Simulation summary

## tetragonal Zr5Te4 [I4/m], (1 1 0) slab
RPBE results
RPBE E_ads(NH3, molecular): -0.66 eV